First-principles data

Formula, Symmetry, Method, Result
PbF3, R-3, r2SCAN+rVV10, volume per atom 13.5 A^3/atom
Zn2Be3Si5N10, "P1, no. 1", r2SCAN, bulk modulus B_0 221 GPa
Na3ZrCl6F, P63mc, r2SCAN, "theoretical smallest direct band-gap energy E_g,dir 3.28 eV"
OsTeSe, "Pmn2_1, no. 31", r2SCAN, bulk modulus B_0 140 GPa